r2SCAN+rVV10 predicts that an S atom (in C2H5S; bonded to C, and to 3 Y of the surface) of reacted EtSH (split into C2H5S (on Y) and H (on O)) on fluorinated bixbyite Y2O3(111), with 3.1 bridging F per nm² (coverage 0.52 per nm²) (remark: other products may be lower) has a length of the S–C bond of 1.83 Å, a distance from S to the nearest surface Y atom of 2.94 Å, a d_max(S–Y_surf) of 2.98 Å and a height along the surface normal, measured from the adsorbate-free slab's topmost heavy atom of 0.5 Å. r2SCAN+rVV10 gives an S atom (in C2H5S; bonded to C, and to 4 Ti of the surface) of reacted EtSH (split into C2H5S (on Ti) and H (on Ti)) on bare Ti(0001) (coverage 0.84 per nm²) (remark: other products may be lower) a length of the S–C bond of 1.85 Å, a distance from S to the nearest surface Ti atom of 2.37 Å, a d_max(S–Ti_surf) of 2.76 Å and a height along the surface normal, measured from the adsorbate-free slab's topmost heavy atom of 1.6 Å.